DFT results

In the lab, AlAs (zincblende, F-43m) shows a bulk modulus of 77 GPa. Calculations on wurtzite aluminum arsenide (P6₃mc) with PBEsol yield a bulk modulus B_0 of 72 GPa.

Calculations on Mo1 Se1 Te1 (R3m) with LDA yield a bulk modulus B_0 of 50 GPa.

Calculations on Ag1 Co2 Pd1 (P6̄m2) (periodic 1/1 multilayer) with EAM (force field) yield a bulk modulus B_0 of 161 GPa.

With PET-OMAD-S (machine-learned potential), we obtain for Ge1 Sc1 Si1 V1 (Pm) (periodic 1/1 multilayer) a bulk modulus B_0 of 127 GPa.

With MACE-MPA-0 (machine-learned potential), we obtain for Fe3 Ge1 Mn3 Sn1 (P3m1) (periodic 2/2 multilayer) a bulk modulus B_0 of 90 GPa.

With PET-OMat-S (machine-learned potential), we obtain for Ga1 Ir1 Re6 (P4/mmm) (periodic 1/1 multilayer) a bulk modulus B_0 of 291 GPa.

Calculations on Cu2 Ga1 O4 Sc1 (P3̄m1) (periodic 1/1 multilayer) with PBEsol yield a bulk modulus B_0 of 154 GPa.

Calculations on YAlN2 (P3m1) with PBEsol yield a bulk modulus B_0 of 138 GPa.

With PBEsol, we obtain for Cd1 Mg1 O2 (P4̄m2) a bulk modulus B_0 of 112 GPa.

With MACE-MPA-0 (machine-learned potential), we obtain for YGaSc4N6 (P2/c) (2 + 2 superlattice) a bulk modulus B_0 of 175 GPa.

With EAM (force field), we obtain for Fe4PdPtNi2 (P4/mmm) (1 + 1 superlattice) a bulk modulus B_0 of 154 GPa.

With Stillinger-Weber (force field), we obtain for Se1 Te1 Zn2 (P3m1) a bulk modulus B_0 of 78 GPa.

With PET-MAD-S 1.6 (machine-learned potential), we obtain for Pb1 S4 Sn1 Ta2 (P3̄m1) (periodic 1/1 multilayer) a bulk modulus B_0 of 68 GPa.

Calculations on Ag1 Al1 Cu1 Pt1 (P4/mmm) (periodic 1/1 multilayer) with EAM (force field) yield a bulk modulus B_0 of 135 GPa.

Calculations on Ni2GeSi (P21) with MACE-MPA-0 (machine-learned potential) yield a bulk modulus B_0 of 156 GPa.

Calculations on Pd4SnPbGe2 (P21) (2 + 2 superlattice) with PET-OMat-S (machine-learned potential) yield a bulk modulus B_0 of 102 GPa.